Computed values

| compound | space group | system | method | remark | result | measured |
|---|---|---|---|---|---|---|
| AlSb | F-43m | - | B3LYP | - | computed E<sub>g</sub>^dir 2.933 eV | smallest direct gap = 2.39 eV (zincblende, at zone centre, extrapolated to 0 K) |
| high-temperature clinoenstatite (MgSiO3) | C2/c | +3% biaxial strain in the (001) plane | PBE0 | - | computed E<sub>g</sub>^dir 7.399 eV | unstrained MgSiO3 (enstatite, Pbca): band gap = 8.8 eV (300 K, normal-incidence specular reflectance) |
| CsRb<sub>2</sub>Mn<sub>2</sub>F<sub>7</sub> | I4/mmm | - | PBE+U | - | lattice parameter a 4.350 Å; lattice parameter c 22.84 Å | - |
| Ge<sub>2</sub>SiC | Pmm2 | 5 GPa | DFT-PBEsol | - | distance from Si to its farthest first-shell neighbor 2.311 Å; volume change -4.266 % | - |
| CoCu<sub>5</sub>Sn<sub>6</sub> | R-3 | - | DFT-PBE | - | computed electronic band gap 0.0 eV | - |
| YGaN<sub>2</sub> | I4<sub>1</sub>/amd | - | MACE-MPA-0+D3(BJ) (machine-learned potential) | without LO-TO splitting | maximum zone-center phonon frequency (no LO-TO splitting) 577 cm⁻¹ | - |
| Pb2SeTe | P4mm | -1% uniaxial strain along [001] | MACE-MPA-0 (machine-learned potential) | - | mean atomic volume 33 Å^3/atom | - |
| WTi2CN2 | Imm2, no. 44 | - | MS2 | doubtful: it includes the strain energy of another functional's geometry | heat of formation -1.0 eV/atom | - |